First-principles data

N-covered Al(100) at a coverage of 12.6 N atoms/nm², starting from the clean surface, 1.27 nm² surface cell
functional: r2SCAN+rVV10
remark: a rebuilt layer, which a real surface needn't reach
number of cleaved back bonds in the supercell: 54

restructured a-InGaZnO4 with OH groups after adsorption of 5.2 HCl molecules per nm², 1.16 nm² surface cell
functional: r2SCAN+rVV10
remark: a rebuilt layer, which a real surface needn't reach; one patch of a glass that a learned potential made
mean bonded H-O interatomic distance, added H attached to 1 O: 0.988 Å

non-crystalline In-Zn oxide of metal composition In:Zn = 1:1, Zn atom (bonded to 4 O; 2.99 Å from the defect) at an O vacancy (charge 0; the missing O was bonded to 2 In and 2 Zn; nearest metals In at 1.4 Å, Zn at 1.7 Å, In at 2.6 Å, Zn at 2.7 Å and Zn at 3.0 Å)
functional: DFT (r2SCAN)
remark: such values missed their lab check; a learned potential made the glass; it may ionize in a larger cell
⁶⁷Zn C_Q: 19.0 MHz
EFG asymmetry parameter η: 0.39

gas-phase dissociation Pt(OH)(Me-amd) → Pt(Me-amd) + OH, Me-amd: N,N'-dimethylacetamidinato
functional: r2SCAN-D4//ωB97X-D3(BJ)
remark: not checked against measurements
ΔE_diss(0 K): 4.35 eV

non-crystalline In-Ga oxide of metal composition In:Ga = 2:1, In atom (bonded to 6 O at 2.07 to 2.30 Å), defect-free, melt-quenched sample 6
functional: HSE06 on r2SCAN geometries
remark: such values missed their lab check, which had only other elements; a learned potential made the glass
indium-115 quadrupolar coupling C_Q: -248 MHz

OH-terminated α-cristobalite SiO2(101) bearing 4.9 single Si–OH groups per square nanometer, surface O atom (bonded to H and Si, and to Zr of the adsorbate; level with the adsorbate-free surface's top heavy atom) beside the adsorbed product of the step O-Zr(NEtMe)3* + NH3 → O-Zr(NH2)(NEtMe)2* + HNEtMe (earlier: Zr(NEtMe)4 binds at O-H and loses NEtMe as HNEtMe), coverage 0.61 × 10¹⁴ cm⁻²
functional: r2SCAN+rVV10
remark: the product may have lower forms
O-H bond distance: 0.97 Å
O-Si bond distance: 1.65 Å
O–Zr bond length to the adsorbate: 2.56 Å

TiN(100) surface with one Ti atom 0.2 Å below it replaced by Ga
functional: BEEF-vdW on rescaled rev-vdW-DF2 geometries
remark: the same calculation in rev-vdW-DF2 missed its lab check on pure metals
ΔE_sub (Ga from GaH3(g) − 3/2 H2(g), Ti to Ti(s)): 2.35 eV
ΔE_seg (this site minus the equivalent site at 4.2 Å depth): -0.60 eV

non-crystalline In-Ga oxide of metal composition In:Ga = 1:5, Ga atom (bonded to 4 O; 3.85 Å from the defect) at an O vacancy holding two H (charge 0; as two H on metals; the missing O was bonded to 3 Ga; nearest metals Ga at 2.0 Å, Ga at 2.1 Å, Ga at 2.5 Å, Ga at 3.4 Å and In at 3.5 Å)
functional: DFT (r2SCAN)
remark: not checked against measurements; a learned potential made the glass; with the core hole its sign may differ
Ga 1s XPS binding energy shift (initial-state approximation) referenced to the mean of all Ga sites in the defect-free film: 0.19 eV
defect-induced initial-state shift in the Ga 1s binding energy of the same atom: -0.10 eV

CH3CH2CH2 on the Si-terminated ZrSi2(021) surface (axes c < a < b)
functional: optB88-vdW//rev-vdW-DF2
remark: the same calculation in rev-vdW-DF2 missed its lab check
formation energy w.r.t. CH4(g) + H2(g): 0.81 eV

gallium substituting for hafnium near the interface of amorphous HfO2 on amorphous InGaZn4O7, layer: amorphous HfO2, distance from interface 2: 1.2 Å, bonded atoms: 6 O
functional: HISS
remark: one site in one model; shallow levels aren't counted
equilibrium charge state for EF = E_VBM of a-InGaZn4O7: 1 e
thermodynamically stable charge state for EF at the a-InGaZn4O7 CBM: -1 e

amorphous InGaZnO_x (In/Ga/Zn molar ratio 2/1/3), O atom (bonded to 1 In, 1 Ga and 1 Zn at 1.82 to 2.09 Å), defect-free, melt-quenched sample 7
functional: DFT (r2SCAN)
remark: such values missed their lab check; a learned potential made the glass
C_Q(¹⁷O): 4.83 MHz
EFG asymmetry parameter η: 0.33

CoSi (space group P213), free-standing 1.1 nm thick (100) film, 20 atomic layers, both faces Co/Si-terminated and cut 0.87 Å above the next Co/Si layer, with 5.2 Cl atoms/nm² adsorbed in an ordered layer on the top face, 300 K, current along the more conductive in-plane <100> axis
functional: DFT (r2SCAN)
remark: not checked against measurements; magnetic here, unlike the bulk, perhaps spuriously; functionals differ widely on its moments
ballistic electrical conductance per unit transverse length: 3.20 G₀/nm
Sharvin conductance per unit cross section GSh/A: 0.226 ×10¹⁵ S/m²
ratio of ballistic conductance per cross-sectional area to that of the bulk: 3.45
conductivity relative to bulk at the same constant relaxation time: 4.98
relative contribution of the higher-conductance spin channel to the ballistic conductance: 59 %
fraction of the adsorbate-free film's ballistic conductance along the same lattice direction: 0.892

hafnium silicate (space group I41/amd), nearest-neighbor Al_Si–P_Si pair, charge -1, spin 1/2, about C1 symmetry, nucleus: Si with 4 O at 1.62 to 1.63 Å, 5.5 Å from the atom with the most spin
functional: DD-PBE0 on HSE06 geometries
remark: this charge is never the stable one
integrated spin magnetization in the atom's Voronoi volume: 0.001 electrons

trigonal yttrium oxyfluoride, Ag_Y center, Δμi = 0 for all elements, relative to the elemental phases
functional: hybrid DFT (HSE06)
remark: a hybrid suits this metal reservoir poorly; not checked against measurements
formation energy for EF in the middle of the band gap: 9.33 eV
most stable charge state with the Fermi level at midgap: -2 e
formation energy E_f of the defect with charge +2 for a Fermi level at the top of the valence band: 9.26 eV
formation energy E_f of the defect with charge 0 for a Fermi level at the top of the valence band: 11.86 eV
formation energy E_f of the defect with charge -1 for a Fermi level at the top of the valence band: 13.46 eV
formation energy E_f of the defect with charge -2 for a Fermi level at the top of the valence band: 15.97 eV

Ru(0001) (clean surface), O atom (bonded to C and Ru; O-C 1.25 Å, O-Ru 2.11 Å) of intact adsorbed Ru(acac)3, coverage 0.63 × 10¹⁴ cm⁻²
functional: RPBE ΔSCF on r2SCAN+rVV10 geometries
remark: not checked against measurements; partly dissociated, with a bond stretched by over 18%
work-function-corrected O 1s binding energy shift vs. O with 2 bonded H neighbours in H2O vapour (Φ of the adsorbate-free surface added): -4.15 eV

gas-phase dissociative ionization e⁻ + IrCp(vtms)(CO) → Ir(vtms)(CO) + Cp⁺ + 2 e⁻, vtms: vinyltrimethylsilane
functional: ωB97M-V//ωB97X-D3(BJ)
remark: not checked against measurements
thermochemical threshold at 0 K: 12.34 eV

Co(0001)/w-Al0.75Y0.25N(0001)/Co(0001) junction in short circuit, 8-cation-layer film, minority cations ordered in zigzag chains, hcp-Co electrodes strained to the film lattice, monodomain model with sharp interfaces
functional: r2SCAN+rVV10
remark: the same calculation in HSE06 missed its lab check
electron injection barrier at the electrode from which the polarization points away: 1.42 eV
n-type Schottky barrier with polarisation pointing towards the interface: 1.72 eV
hole barrier Φh at the interface with negative bound polarization charge: 1.86 eV
hole Schottky barrier height with polarization pointing toward the interface: 1.57 eV

F/Si(100)-(2×1) with F-Si-Si-F dimers, etch step (*O)(*Si)(*SiF)SiF + HF(g) → (*O)(*Si)SiF2 + *SiHF (HF breaking the Si-Si dimer bond; O inserted in one of its back bonds), 1.18 nm² surface cell
functional: transition-state theory on HSE06-D3(BJ)//r2SCAN+rVV10 with a CCSD(T) cluster correction
remark: r2SCAN+rVV10 missed its lab check on barriers
common logarithm of the rate coefficient in s⁻¹ for crossing the barrier from the adsorbed state at 25 °C: -18.1
common logarithm of the rate coefficient in s⁻¹ for crossing the barrier from the adsorbed state at 250 °C: -5.1
common logarithm of the rate coefficient in s⁻¹ for crossing the barrier from the adsorbed state at 600 °C: 1.8

clean β-Ga2O3(010) surface, N atom (bonded to 2 C and Si, and to Ga of the surface; one of 2 alike) of intact adsorbed SiMe2(NMe2)2, coverage 0.73 × 10¹⁴ cm⁻²
functional: HSE06 ΔSCF on r2SCAN+rVV10 geometries
remark: its lab check passed, but had no case like this; the surface is metastable, as it has a lower form; at best metastable, as a reacted form is lower
binding energy Eb of the nitrogen 1s level with respect to the vacuum level of the surface without adsorbates (calibrated to one measured line): 406.13 eV

Se-doped SnO2 (P42/mnm, 3.12% of O sites substituted, 1.7×10²¹ cm⁻³), neutral dopants in periodic images, cell of undoped host at r2SCAN, Cs, no SOC
functional: TASK on r2SCAN geometries
remark: not checked against measurements; another form is close in energy, and other methods may prefer it
conduction-band velocity normalised to the undoped value, after correction for supercell folding, at the energy to which one electron per dopant would fill the band: 0.97
spectral weight of the unfolded conduction band at the level corresponding to one electron per dopant: 93 %
Se character of the conduction band at the Fermi level corresponding to one electron per dopant: 2.6 %
host CB weight on the substitution site before doping (at EF for one electron per dopant): 1.5 %

amorphous In-Zn oxide (In:Zn = 1:3), In atom (with a share of the trapped electrons; neighbours O at 2.03, 2.15 and 2.17 Å; nearest metal Zn at 2.50 Å; 1.77 Å from the defect) at an O vacancy with one H 3.4 Å away (charge -1; as H on metal; the missing O was bonded to 4 Zn; the metals nearest to the vacant site are In at 1.8 Å, Zn at 1.9 Å, Zn at 1.9 Å, Zn at 2.7 Å and Zn at 3.1 Å)
functional: LAK ΔSCF on r2SCAN geometries
remark: not checked against measurements; a learned potential made the glass; it may ionize in a larger cell; metals trap two of the electrons, and in HSE06 such forms are almost never as stable as charge +1; without the cell's charged background, about 0.2 eV higher per unit of positive charge
In 3d XPS binding energy shift vs. the mean over In atoms in the defect-free film: -0.36 eV

amorphous InGaZnO_x (In/Ga/Zn molar ratio 10/1/1), In atom (bonded to 5 O; 3.17 Å from the defect) at an O vacancy (charge +2; the missing O was bonded to 2 In and 1 Zn; nearest metals Zn at 1.9 Å, In at 2.2 Å, In at 2.3 Å, In at 3.2 Å and In at 3.5 Å)
functional: HSE06 on r2SCAN geometries
remark: such values missed their lab check, which had only other elements; a learned potential made the glass
indium-115 quadrupolar coupling C_Q: 191 MHz

alpha-Al2O3 (space group R-3c), Tc on Al's site, charge +3, spin 1/2, about C1 symmetry, nucleus: Al with 6 O at 1.79 to 2.11 Å, 2.91 Å from the atom with the most spin
functional: r2SCAN on HSE06 geometries
remark: the isotropic part lacks core polarization
²⁷Al Fermi contact coupling A_iso: 19.4 MHz
²⁷Al anisotropic hyperfine constant b (A∥ = a + 2b): 1.76 MHz

amorphous InGaZnO_x (In/Ga/Zn molar ratio 3/1/1), O atom (bonded to 3 In at 2.04 to 2.23 Å), defect-free, melt-quenched sample 6
functional: DFT (r2SCAN)
remark: such values missed their lab check; a learned potential made the glass
C_Q(¹⁷O): 6.24 MHz
EFG asymmetry parameter η: 0.40

perovskite SrZrO3 with 2 In for Zr and 1 O vacancy in 8 formula units, lowest arrangement found, stress-free, space group Pm, pseudocubic axes a ≤ b ≤ c
functional: DFT-PBEsol
remark: the same calculation in PBEsol on the r2SCAN+rVV10 structure missed its lab check
a-axis high-frequency permittivity ε∞: 4.45
high-frequency dielectric constant along b: 4.66
ε∞ along c: 4.65

bixbyite In2O3 (space group Ia-3), Al on In's site, charge +1, C2 symmetry, local vibrational mode: the highest of 2, mostly of atoms other than the defect's Al, in a phonon gap
functional: HSE06 at r2SCAN's lattice
remark: its lab check passed, but had no case like this; may lie within the host's longitudinal optical band
harmonic frequency: 267 cm⁻¹

H_i defect in amorphous In-Sn-Zn oxide, cation ratio In:Sn:Zn = 3:1:2, avg. over sites
functional: hybrid DFT (HSE06)
remark: a learned potential made the glass; not checked against measurements; only 6 of 18 sites gave a value; in r2SCAN it would probably ionise first at some sites; a larger cell would probably lower r2SCAN's barrier at most sites
smallest single-jump barrier for metal-bonded H to form a hydroxyl group, charge state -1: 0.84 eV

amorphous Si2N2O with 1.7 NH2, 3.4 OH and 3.4 NH per nm², etch step (*O)SiF3 + HF(g) + HF(g) → *OH + HF(g) + SiF4(g) (HF breaking the last Si-O back bond, with a second HF as the proton's relay; once the site has reacted with 2 HF; the site also has a dative bond to *NH2), at the Si that starts bonded to F at 1.64, F at 1.64, F at 1.67, N at 1.75 and O at 1.77 Å, whose 1.77 Å bond breaks, 1.18 nm² cell
functional: rev-vdW-DF2//r2SCAN+rVV10
remark: r2SCAN+rVV10 missed its lab check on barriers; a higher saddle may lie on the way; a proton is already shared or passed in the adsorbed state; its edge-sharing tetrahedra may be unusually reactive; one patch of a glass that a learned potential made; one site of one small amorphous model; other bonds change too; the reference surface relaxed to a lower form; the relay never takes the proton; the surface is metastable, as it has a lower form
energy barrier from the adsorbed reactants to the transition state: 1.81 eV

Ti2CN (space group I41/amd), Ir_N center, ordered phase of the alloy
functional: optB86b-vdW on r2SCAN geometries
remark: not checked against measurements
solution energy of Ir relative to bulk Ir and N2: 7.88 eV

amorphous InGaZnO_x (In/Ga/Zn molar ratio 1/1/4), Zn atom (bonded to 4 O; 3.14 Å from the defect) at interstitial H (charge -1; as a hydroxyl; nearest metals Zn at 2.5 Å, Zn at 2.7 Å, Zn at 2.8 Å, Zn at 2.8 Å and Ga at 3.0 Å)
functional: DFT (r2SCAN)
remark: not checked against measurements; a learned potential made the glass; metals trap two of the electrons, and in HSE06 such forms are almost never as stable as charge +1; without the cell's charged background, about 0.2 eV higher per unit of positive charge; with the core hole its sign may differ
Zn 1s XPS binding energy shift (initial-state approximation) referenced to the mean of all Zn sites in the defect-free film: -0.03 eV
defect-induced initial-state shift in the Zn 1s binding energy of the same atom: 0.01 eV

zinc blende indium phosphide, W_In center, net magnetization 2 μB (q = +1), 1 μB (q = 0)
functional: DD-r2SCAN
remark: such values missed their lab check
Franck–Condon shift dFC in charge state +1, from the geometry of charge state 0: 0.09 eV
HR factor, q = +1, starting at the q = 0 geometry: 4.4
effective phonon energy ħΩ in charge state +1, along the +1/0 configuration coordinate: 17 meV
Franck–Condon shift dFC in charge state 0, from the geometry of charge state +1: 0.09 eV
HR factor, q = 0, starting at the q = +1 geometry: 4.4
effective phonon energy ħΩ in charge state 0, along the +1/0 configuration coordinate: 17 meV

one F atom on suspended graphene containing a double vacancy with its 4 rim C atoms replaced by N, in its as-landed position
functional: r2SCAN+rVV10
remark: the spin state depends on the k-mesh
magnetic moment from the integrated net spin density: 1 μ_B